DFT-r2SCAN run on Mn4Fe8Ru2Si4Bi5 [Cmmm] finished: bulk modulus K = 81 GPa
r2SCAN+rVV10 run on orthorhombic ordered LiGa0.5Al1.5O2N [Pmc21, no. 26] finished: bulk modulus K = 129 GPa
DFT-r2SCAN run on CuIr24O52 [C2/m] finished: bulk modulus K = 140 GPa
DFT-r2SCAN run on trigonal ScHf3N4 [P-3m1, no. 164] finished: bulk modulus K = 259 GPa
DFT-r2SCAN run on cubic Pb2AlNbO6 [Fm-3m, no. 225] finished: bulk modulus K = 189 GPa
r2SCAN+U run on cubic Mo5O12 [P213, no. 198] finished: bulk modulus K = 54 GPa
r2SCAN+U run on tetragonal MnO [I-4m2, no. 119] finished: bulk modulus K = 117 GPa; vs experiment: MnO (rocksalt, Fm-3m): bulk modulus 154 GPa
DFT-r2SCAN run on orthorhombic CsSrRu3IrAs4 [Pmm2, no. 25] finished: bulk modulus K = 63 GPa
DFT-r2SCAN run on triclinic RbLi5Mg3V4Si16O48 [P-1, no. 2] finished: bulk modulus K = 49 GPa
r2SCAN+D4 run on orthorhombic LiBiCuSbS4 [Pmn21, no. 31] finished: bulk modulus K = 43 GPa
r2SCAN+rVV10 run on cubic TiIn31P32 [P-43m, no. 215] finished: bulk modulus K = 71 GPa
DFT-r2SCAN run on monoclinic ZnScAlO4 [P2/m, no. 10] finished: bulk modulus K = 188 GPa
r2SCAN+rVV10 run on orthorhombic ordered K0.5Na0.5NbTe2 [Pnnm, no. 58] finished: bulk modulus K = 51 GPa
DFT-r2SCAN run on tetragonal Zn2SiS4 [I-4, no. 82] finished: bulk modulus K = 53 GPa
DFT-r2SCAN run on trigonal ScZr3C2 [P-3m1, no. 164] finished: bulk modulus K = 118 GPa
DFT-r2SCAN run on cubic Ir2AgSn [Fm-3m, no. 225] finished: bulk modulus K = 214 GPa
r2SCAN+rVV10 run on TaTe4 [P4/ncc] finished: bulk modulus K = 42 GPa
DFT-r2SCAN run on tetragonal Sc2RhAu2 [I4/mmm, no. 139] finished: bulk modulus K = 137 GPa
DFT-r2SCAN run on cubic Mg4NiRh6As6 [Im-3m, no. 229] finished: bulk modulus K = 127 GPa
r2SCAN+rVV10 run on cubic Ru3Ga2As5 [I-43m, no. 217] finished: bulk modulus K = 164 GPa
DFT-r2SCAN run on triclinic Hf5O9S [P-1, no. 2] finished: bulk modulus K = 188 GPa
r2SCAN+D4 run on rhombohedral ScGeH3CO3 [R-3, no. 148] finished: bulk modulus K = 26 GPa
DFT-r2SCAN run on rhombohedral CdAl4P4Se [R3m, no. 160] finished: bulk modulus K = 82 GPa
DFT-PBEsol run on Hf2TaWC4 [Pmmn] finished: bulk modulus K = 310 GPa
DFT-r2SCAN run on monoclinic KSiAsTe [P21/c, no. 14] finished: bulk modulus K = 20 GPa
r2SCAN+rVV10 run on monoclinic Ca6Bi2S3 [C2/m, no. 12] finished: bulk modulus K = 38 GPa
DFT-r2SCAN run on La2ThScNi4 [Pm] finished: bulk modulus K = 76 GPa
DFT-r2SCAN run on triclinic ZrWTeO8 [P1, no. 1] finished: bulk modulus K = 105 GPa
DFT-r2SCAN run on trigonal Nb7C3N6 [P-31m, no. 162] finished: bulk modulus K = 240 GPa
DFT-r2SCAN run on tetragonal CeRhPd6 [P4/mmm, no. 123] finished: bulk modulus K = 166 GPa
DFT-r2SCAN run on hexagonal Pd4Hg2SbTe2 [P63/mmc, no. 194] finished: bulk modulus K = 96 GPa
r2SCAN+U run on orthorhombic Fe3(BO3)2 [Pnnm, no. 58] finished: bulk modulus K = 144 GPa